Calculated properties

r2SCAN+rVV10 run on Ru 3-atom cluster on α-cristobalite SiO2(101) with 4.9 Cl per square nanometre, lowest flat-lying form finished: shortest Ru-Ru distance within the cluster = 2.37 Å, shortest distance to a surface Cl atom = 2.58 Å, net Bader charge on the cluster = 0.07 e, net Hirshfeld spin moment on the cluster = 7.8 μB, adhesion energy against the free cluster frozen in this shape (positive if bound) = 1.07 eV
binary-encounter-Bethe (BEB) theory on Hartree-Fock orbitals with an ωB97M-V threshold run on gaseous InCl2(NEtMe), name: dichloro(ethylmethylamido)indium (remark: this method missed its lab check) finished: peak total electron-impact ionization cross section = 19.7 Å²
r2SCAN+rVV10 run on amorphous Al2O3 surface at a coverage of 7.2 OH per nm², C atom (in C16H41HfN4; bonded to 3 H and C; one of 8 alike) of reacted Hf(NEt2)4 (turned into C16H41HfN4 (with H from the slab, on O)), coverage 0.45 per nm² (remark: one small patch, and a learned potential made the glass; the surface is metastable, as it has a lower form; other products may be lower) finished: bond length C-H = 1.09 Å, bond length C-C = 1.53 Å, height above the adsorbate-free surface's top heavy atom = 5.3 Å
r2SCAN-D4/SMD//B3LYP-D4 run on NH2O⁻ attack in aqueous solution that breaks the Si–Si bond of SiF2-Si on a (100)-type edge of a ten-atom silicon cage passivated with hydrogen, 3 further explicit waters, etchant at 1 mol/L, associative path (remark: this method missed its lab check; the change with temperature is unreliable) finished: log10 of the Eyring rate per bond in s⁻¹ (80 °C, 1 mol/L of etchant) = 7.4
r2SCAN run on 3C polytype of SiC (F-43m) with beryllium substituting for 3.12% of the silicon at a dopant density of 1.5×10²¹ cm⁻³, periodic array of neutral dopants, at the undoped r2SCAN lattice, site symmetry 3m (remark: not checked against measurements; another form is close in energy, and other methods may prefer it) finished: mean linear lattice strain if the cell were freed = -0.016 %, linear lattice strain per dopant density = -0.11 Å³, calculated change in the band gap from the dopants' lattice strain alone = 0.000 eV
r2SCAN on PBEsol geometries run on cubic molybdenum (Im-3m), Cl randomly substituted for Mo, 3.0 per 100 lattice sites finished: density of states at the Fermi level = 0.55 states/(eV atom)
rev-vdW-DF2 run on OH-terminated 4H-SiC(0001) (one OH per surface Si atom), band of the antisymmetric Hf-N stretch of N bonded to two C and Hf (mixed with the skeletal bend at N bonded to two C and Hf; rock of CH3 bonded to N; one mode per cell) at the reacting site after the step O-H* + Hf(NMe2)4 → O-Hf(NMe2)3* + HNMe2, 1.0 nm² cell (remark: an idealized termination; the product may have lower forms) finished: mean length of the stretching bonds = 2.081 Å
HSE06 run on silicon, Sn_Si–Co_i, charge +1, spin 1, about C2v symmetry, nucleus: Si with 4 Si at 2.35 to 2.39 Å and 1 Co at 2.40 Å, 2.4 Å from the atom with the most spin, mean of 2 alike (remark: the isotropic part lacks core polarization) finished: principal ²⁹Si hyperfine value (smallest in size) = -3.47 MHz, principal ²⁹Si hyperfine value (middle in size) = -6.55 MHz, principal ²⁹Si hyperfine value (largest in size) = -7.26 MHz
HSE06 run on 2H-molybdenum ditelluride, Ag_i center finished: distance from the Ag atom to its nearest neighbour, Te (charge +1) = 2.83 Å, distance from the Ag atom to its nearest neighbour, Te (charge 0) = 2.82 Å
DD-PBE0 on HSE06 geometries run on monoclinic gallium oxide, Sr_Ga center, charge 0, spin 1/2, on the Ga site with 6 O at a mean 2.00 Å, about C1 symmetry, nucleus: Ga with 6 O at 1.93 to 2.08 Å, 3.25 Å from the atom with the most spin (remark: a lower, rearranged state exists; the isotropic part lacks core polarization) finished: isotropic ⁶⁹Ga hyperfine coupling a = -26.7 MHz, axial ⁶⁹Ga hyperfine coupling b (A∥ = a + 2b) = 0.36 MHz
ωB97M-V//r2SCAN+rVV10 run on FeF3(01-12) at its fivefold site, reaction Fe(acac)2* + F* + Sn(acac)2(g) → Fe(acac)3* + SnF(acac)(g) at a top Fe atom (originally bonded to 5 F), 1.33 nm² cell (remark: not checked against measurements; a state may be metastable; crowded by its periodic images) finished: reaction energy of the ligand's uptake = 0.72 eV
RPBE run on nickel, migration of the Cr_Ni–V_Ni pair, path: the lowest for long-range travel (remark: a rival form or path lies close; this method missed its lab check) finished: migration volume (positive if pressure raises the barrier) = 1.9 Å³, slope of the migration barrier with tensile biaxial strain in the (111) plane (minimum over orientations) = -33 meV/%, slope of the migration barrier with tensile biaxial strain in the (111) plane (maximum over orientations) = -26 meV/%, slope of the migration barrier with tensile strain under uniaxial stress along [100] (minimum over orientations) = -79 meV/%, slope of the migration barrier with tensile strain under uniaxial stress along [100] (maximum over orientations) = 34 meV/%
r2SCAN+rVV10 on rescaled r2SCAN geometries run on V2N (P-31m), O migration by the interstitial mechanism (remark: not checked against measurements) finished: migration barrier for diffusion in three dimensions (without zero-point energy) = 2.69 eV, migration barrier for diffusion in three dimensions (with zero-point energy from r2SCAN) = 2.68 eV
r2SCAN run on GaAs (F-43m), B on Ga's site at the As core of the 30° Shockley partial, Burgers vector 1/6⟨112⟩, line along ⟨110⟩, glide plane (111), core structure: glide set, with its core atoms paired along the line, one defect per 16.0 Å of line (remark: this method missed its lab check in Si) finished: binding energy to the dislocation (positive if they attract, charge 0) = 0.31 eV
r2SCAN+rVV10 run on O/NiAl(110) (single adatom, bare surface) finished: distance to the nearest Al atom (at the easiest hop's saddle) = 1.73 Å, height above the clean surface's outermost atom (at the easiest hop's saddle) = 1.10 Å, Bader charge (at the easiest hop's saddle) = -1.35 e, magnitude of its Hirshfeld spin moment (at the easiest hop's saddle) = 0.00 μB
LAK on r2SCAN geometries run on amorphous Ga-Zn oxide (Ga:Zn = 5:1), O atom (bonded to 3 Ga; 2.91 Å from the defect) at an O vacancy (charge +2; the missing O was bonded to 3 Ga and 1 Zn; nearest metals Zn at 2.3 Å, Ga at 2.4 Å, Ga at 2.5 Å, Ga at 2.6 Å and Ga at 3.2 Å) (remark: such values missed their lab check; a learned potential made the glass; includes a lasting rearrangement of the glass) finished: quadrupole coupling C_Q of ¹⁷O = 3.91 MHz
LAK on r2SCAN geometries run on amorphous oxide of In and Zn in the atomic ratio 1:3, O atom (bonded to 1 In and 3 Zn; 3.09 Å from the defect) at interstitial H (charge +1; as a hydroxyl; nearest metals Zn at 2.4 Å, Zn at 2.4 Å, Zn at 2.6 Å, In at 2.6 Å and In at 2.9 Å) (remark: such values missed their lab check; a learned potential made the glass; the sign means little, as η is near 1) finished: quadrupole coupling C_Q of ¹⁷O = 1.45 MHz
r2SCAN+rVV10//rev-vdW-DF2 run on scission of surface-bound Ti(C6H6)2 into surface-bound Ti(C6H6) and C6H6 on the Si/Ti termination of Ti5Si3(0001) (remark: this method puts whole depositions too far uphill; run without spin, with rev-vdW-DF2's change with spin added; the program warned about an electronic state) finished: reaction energy (each species adsorbed separately) = -1.62 eV
r2SCAN run on InP (F-43m), ordered alloy with N on 1 of 8 P sites, neutral In8P7N cell of symmetry F-43m, in shear on (111) along [11-2], other stresses relaxed finished: strain normal to the plane (at 21% shear strain) = -0.5 %, strain normal to the plane (at 24.5% shear strain) = -0.8 %, strain normal to the plane (at 28% shear strain) = -1.2 %, strain normal to the plane (at 31.5% shear strain) = -1.5 %, strain normal to the plane (at 33.2% shear strain) = -1.6 %, strain normal to the plane (at 35% shear strain) = -1.7 %
r2SCAN+rVV10 run on Pca2₁ ZrO2 with Y on 9.38% and V on 9.38% of the cation sites, stress-free, one quasi-random Zr26Y3V3O64 cell (remark: the polar phase is strongly distorted) finished: mean polar displacement of the anions from their fluorite sites = 0.192 Å
r2SCAN+rVV10 run on (10-10) surface of fluorinated wurtzite-type ZnO, 11.9 F atoms/nm², ligand transfer F* + HCl → Cl* + HF, which hands Cl to a top Zn atom (originally bonded to 4 F and 1 O), 1.34 nm² cell (remark: not checked against measurements; the surface is metastable, as it has a lower form) finished: energy of the most strongly bound state found (relative to the separated reactants) = -1.11 eV, reaction energy (from the most strongly bound state found to the separated products) = 0.58 eV
ωB97M-V/SMD//B3LYP-D4 run on second transition state in the aqueous cleavage of the Si-C bond of SiF3-CH2NH2 (a cluster model of a low-k film, as made or after a plasma) by OH⁻, 3 further explicit waters, etchant at 1 mol/L, associative path; at this point: Si-O forms and H transfer finished: Si-C Wiberg bond order (bond to the leaving group) = 0.69, intrinsic atomic orbital charge on the central Si = 1.88 e, intrinsic atomic orbital charge on the leaving C = -0.57 e, Si-O Wiberg bond order (forming bond) = 0.14
binary-encounter-Bethe (BEB) theory on G0W0 levels//ωB97X-D3(BJ) run on gaseous BF(NH3), name: amminefluoroboron (remark: this method missed its lab check) finished: peak total electron-impact ionization cross section = 6.35 Å²
r2SCAN+rVV10 run on non-crystalline CaMgSi2O6, reaction Ca-O + NH3 → Ca-NH2 + H-O of one molecule with one Ca-O bond, at one 2.41 Å bond picked as typical, with the attacked Ca bonded to 7 O, and the leaving O to 1 Si and 3 Ca at angles of 98°, 101° and 161° to the bond (remark: this method missed its lab check on reaction energies; a learned potential made the glass; other bonds change too; the search is unsure in glasses with a metal; the attacked bond doesn't fully break; includes a lasting rearrangement of the glass) finished: free energy of reaction (each gas at 1 bar, 25 °C) = 1.87 eV, free energy of reaction (each gas at 1 bar, 400 °C) = 2.48 eV, free energy of reaction (each gas at 1 bar, 900 °C) = 3.26 eV